Formula & Case & Functional & Remark & Result \\
\hline
amorphous Al$_2$O$_3$ with 7.2×10¹⁴ OH/cm² & MoO2Cl2 adsorbed on a full inhibitor layer of 2,2,6,6-tetramethyl-3,5-heptanedione (enol) (bound by Hthd + OH* → C11H19O2* + H2O; 1.8 per nm²), less one molecule per cell,, 1.11 nm² supercell & transition-state theory on rev-vdW-DF2//r²SCAN+rVV10 & not checked against measurements; one patch of a glass that a learned potential made; the slab has a lower form; with estimated vibrations & Arrhenius activation energy of molecular desorption at 400 °C 1.45 eV; decadic logarithm of the molecular desorption rate constant in s⁻¹ at 250 °C 3.6; decadic logarithm of the molecular desorption rate constant in s⁻¹ at 400 °C 6.8; decadic logarithm of the molecular desorption rate constant in s⁻¹ at 550 °C 8.8 \\
amorphous Si3N4 with 4.3 NH2 and 4.3 NH per nm² & reaction Mo(CO)6 → MoC6O6(NH2)* (in which the surface's Si-N bond parts, with what it took from the surface in brackets) at a full inhibitor layer of butylamine (bound by BuNH2 → C4H11N*; 1.7 per nm²), less one molecule per cell,, 1.16 nm² cell, gas at 10 Pa & transition-state theory on rev-vdW-DF2//r²SCAN+rVV10 & not checked against measurements; its edge-sharing tetrahedra may be unusually reactive; one patch of a glass that a learned potential made; the slab has a lower form; with estimated vibrations & log10 k$_{fwd}$ (k$_{fwd}$ in s⁻¹, adsorbed reactant) at 250 °C 0.1 \\